Computed values

Compound  Symmetry  System  Functional  Remark  Result
sapphire (alumina)  -  substitutional Hf on the Al site neighboring the O self-interstitial (Hf$_{Al}$–O$_{i}$), charge +2, spin 1/2, about C1 symmetry, nucleus: O with 4 Al at 1.89 to 1.95 Å, 2.27 Å from the atom with the most spin  HSE06 hybrid DFT  -  isotropic ¹⁷O hyperfine coupling a -8.02 MHz; axial ¹⁷O hyperfine coupling b (A∥ = a + 2b) -7.79 MHz; quadrupole coupling eQVzz/h of ¹⁷O -2.57 MHz; field-gradient asymmetry η 0.83; net spin on the atom (in its Voronoi cell) 0.041 electrons; net s spin on the atom (in its PAW sphere) 0.001 electrons
polar orthorhombic hafnium oxide  #29  substitutional Al on the Hf site neighboring substitutional N on the O site (Al$_{Hf}$–N$_{O}$), charge +1, spin 1/2, on the O site with 3 Hf at a mean 2.10 Å, about C1 symmetry, nucleus: O with 1 Al at 1.93 Å and 2 Hf at 2.05 to 2.12 Å, 2.67 Å from the atom with the most spin  PBEsol on HSE06 geometries  the electron may be partly the host's own  isotropic ¹⁷O hyperfine coupling a -4.60 MHz; axial ¹⁷O hyperfine coupling b (A∥ = a + 2b) -3.80 MHz; quadrupole coupling eQVzz/h of ¹⁷O 1.68 MHz; net spin on the atom (in its Voronoi cell) 0.023 electrons
beta-gallium oxide  -  substitutional Li on the Ga site neighboring substitutional S on the O site (Li$_{Ga}$–S$_{O}$), charge -1, spin 1/2, on the Ga site with 4 O at a mean 1.84 Å and the O site with 3 Ga at a mean 1.91 Å, about Cs symmetry, nucleus: O with 4 Ga at 1.87 to 2.09 Å, 3.03 Å from the atom with the most spin, mean of 2 alike  DD-PBE0 on HSE06 geometries  this charge is never the stable one  isotropic ¹⁷O hyperfine coupling a -6.67 MHz; axial ¹⁷O hyperfine coupling b (A∥ = a + 2b) -3.88 MHz; quadrupole coupling eQVzz/h of ¹⁷O -2.57 MHz; net spin on the atom (in its Voronoi cell) 0.024 electrons
m-zirconia  -  substitutional Ge on the Zr site neighboring substitutional Hf on the Zr site (Ge$_{Zr}$–Hf$_{Zr}$), charge +1, spin 1/2, about C1 symmetry, nucleus: O with 1 Ge at 1.89 Å and 2 Zr at 2.14 to 2.28 Å, 2.63 Å from the atom with the most spin  HSE06 hybrid DFT  -  isotropic ¹⁷O hyperfine coupling a -2.98 MHz; axial ¹⁷O hyperfine coupling b (A∥ = a + 2b) -6.39 MHz; quadrupole coupling eQVzz/h of ¹⁷O -5.32 MHz; field-gradient asymmetry η 0.64; net spin on the atom (in its Voronoi cell) 0.034 electrons; net s spin on the atom (in its PAW sphere) 0.001 electrons
ordered Hf$_{0.5}$Zr$_{0.5}$O$_{2}$  #7  substitutional La on the Zr site neighboring substitutional W on the Hf site (La$_{Zr}$–W$_{Hf}$), polar orthorhombic phase, Hf and Zr in alternate (001) planes, charge -1, spin 1, about C1 symmetry, nucleus: O with 1 W at 2.10 Å, 2 Zr at 2.15 to 2.32 Å and 1 Hf at 2.21 Å, 2.1 Å from the atom with the most spin  PBEsol on HSE06 geometries  -  isotropic ¹⁷O hyperfine coupling a 1.64 MHz; axial ¹⁷O hyperfine coupling b (A∥ = a + 2b) 1.71 MHz; quadrupole coupling eQVzz/h of ¹⁷O -1.60 MHz; net spin on the atom (in its Voronoi cell) 0.062 electrons
A-lanthanum oxide  -  substitutional Y on the La site neighboring substitutional Y on the La site (Y$_{La}$–Y$_{La}$), charge +1, spin 1/2, about Cs symmetry, nucleus: O with 1 O at 2.36 Å, 2 Y at 2.56 Å and 4 La at 2.64 to 3.08 Å, with the most spin  HSE06 hybrid DFT  -  isotropic ¹⁷O hyperfine coupling a -55.8 MHz; axial ¹⁷O hyperfine coupling b (A∥ = a + 2b) -92.5 MHz; quadrupole coupling eQVzz/h of ¹⁷O -10.8 MHz; field-gradient asymmetry η 0.19; net spin on the atom (in its Voronoi cell) 0.619 electrons; net s spin on the atom (in its PAW sphere) 0.011 electrons
alpha-quartz silica  -  substitutional Tc on the Si site (Tc$_{Si}$), charge 0, spin 1/2, about C2 symmetry, nucleus: O with 2 Si at 1.62 Å, 3.5 Å from the atom with the most spin, mean of 2 alike  PBEsol on HSE06 geometries  the ground state is unsure  isotropic ¹⁷O hyperfine coupling a -0.86 MHz; axial ¹⁷O hyperfine coupling b (A∥ = a + 2b) -0.35 MHz; quadrupole coupling eQVzz/h of ¹⁷O -5.13 MHz; net spin on the atom (in its Voronoi cell) 0.001 electrons